DFT results

MnCoNi2 (space group I4/mmm), (100) surface, 6.9 Å film by N12 (remark: doubtful: it includes the strain energy of another functional's geometry) => surface energy 2.51 J m⁻²
SrTcO3, slab cut parallel to the (110) plane, film thickness ~10 Å, plane indexed on the ordered lattice, Se replacing the outermost O atoms by WC => ionization potential 4.10 eV
FeCo4Ni4 (space group I4/mmm), (001) surface, 6.9 Å film by HISS => N(E) within ~0.2 eV of EF 0.124 states/eV per atom, spin polarization near EF 77.74 %, largest local magnetic moment (spin contribution) 3.366 μ_B
Fe5Co3B4 (space group #8), substitutional zinc impurity at the iron site (site 4 of 5), 1-in-15 replacement by MS1 => N(E) within ~0.4 eV of EF 0.479 states/eV per atom, spin polarization near EF -38.58 %, total magnetic moment per cell 42.62 μ_B, largest local magnetic moment (spin contribution) 2.568 μ_B
Ta4Al2CN (11-20) (space group #164), film 6.0 angstroms in thickness by HISS => N(E) within ~0.2 eV of EF 0.459 states/eV per atom
ZB GaAs, substitutional phosphorus impurity at the gallium site, 1-in-16 replacement by r2SCAN => computed max. energy gap near EF 0.279 eV, computed electronic gap between occupied and empty levels 0.267 eV; vs observed: undoped GaAs (zincblende, F-43m): band gap = 1.4 eV
MgCd2STe2 (space group #8), substitutional selenium impurity at the tellurium site (next to 2 Cd and 2 Mg), 1-in-12 replacement by PBEsol => substitution energy -0.56 eV
ZrTiAg, slab cut parallel to the (101) plane, thickness of about 10 Å, with substitution of the outermost Ag by Au by HSE06 => N(E) within ~0.2 eV of EF 0.531 states/eV per atom, spin polarization near EF 5.89 %, largest local magnetic moment (spin contribution) 1.115 μ_B
In2Al4PSb5 (space group #1), neutral indium on the antimony site (site 3 of 5), 24-atom supercell by PBEsol => mean radial displacement of the defect's first coordination shell (positive outward) 0.013 angstrom, largest host-atom relaxation distance 0.156 angstrom
TaNbMoP3 (space group #38), neutral molybdenum on the tantalum site, 30-atom supercell by r2SCAN+SOC => N(E) within ~0.4 eV of EF 0.329 states/eV per atom
MgIn2Po4 (101) (space group #121), film 11.4 angstroms in thickness by r2SCAN+D3(BJ)-ATM => EA 4.22 eV
CdAs2 (space group #98), substitutional manganese impurity at the arsenic site, 1-in-16 replacement by mBEEF => total magnetic moment per cell 4 μ_B, largest local magnetic moment (spin contribution) 3.987 μ_B